DFT results

1. Ge3IrLa (I4mm): PBEsol DOS within ~0.2 eV of E_F 0.293 states/eV per atom
2. Au2CsGe8Rb5 (Pmm2), ε_biax = -1.6% in the (001) plane: PBE0@PBE (remark: doubtful: the step to a band edge, which was taken from another method's bands, may not hold here) computed electronic band gap 1.95 eV
3. MnP2V (Pmn2_1): PBEsol length of lattice vector a 3.071 angstrom, b-axis length 5.278 angstrom, c lattice constant 5.931 angstrom, calculated density 5.798 g cm⁻³, avg. NN distance r_NN 2.300 angstrom, shortest V–neighbor distance in the first coordination shell 2.293 angstrom
4. AlGa3N4 (P3m1), +1% [0001] uniaxial strain: PBEsol strain energy 1.060 meV atom⁻¹, σ (uniaxial, tension positive) 3.306 GPa
5. HfO4S4W3 (Cmmm): MACE-MPA-0 (machine-learned potential) (remark: doubtful: it relaxed to a cell whose proportions differ from the given one's by over 8%) cell volume per atom 16.7 Å³ per atom
6. Co3IrSi4 (R3): PBEsol cell volume per atom 11.3 Å³ per atom
7. S3Se2Te3W4 (Pm), +3% biaxial (001) strain at constant perpendicular cell length: optB88-vdW strain energy 25.48 meV atom⁻¹, average in-plane stress (tensile positive) 5.333 GPa
8. Al8Cu3Ir (C222): PET-OMAD-S (machine-learned potential) bulk modulus K 114 GPa
9. O2Ti (Pbcn), lattice fixed to that of SnO2: PBE directional harmonic mean hole mass ⟨1/m_h*⟩⁻¹ 1.577 m₀; vs experimental value: unstrained O2Ti (anatase, I41/amd): hole mass 0.8 m_e
10. AlTa (P4/mmm): PBEsol mean carrier speed at the Fermi energy 5.456 10⁵ m/s
11. beta-WB (Cmcm), -1.5% uniaxial strain along [001]: PBE DOS within ~0.2 eV of E_F 0.421 states/eV per atom, mean carrier speed at the Fermi energy 6.517 10⁵ m/s, strain energy 2.920 meV atom⁻¹, σ (uniaxial, tension positive) -5.902 GPa
12. CGe3 (P3m1): PBEsol cell volume per atom 17.1 Å³ per atom
13. Sb2SeTe2, sheet, strained +0.75% along both in-plane axes: HSE06@PBE computed electronic band gap 1.13 eV
14. Hf3O8Zr (Cmmm), sheared by +3.6% between the [001] and [100] axes: MACE-MPA-0 (machine-learned potential) strain energy 5.485 meV atom⁻¹, shear component of the stress tensor 3.785 GPa
15. ThCr2Si2-type Ir2Si2Y: LDA lowest zone-center optical phonon frequency (negative if imaginary) 111.4 cm-1
16. BaO6PbTi2 (P4/mmm): HSE06 computed E_g^dir 3.199 eV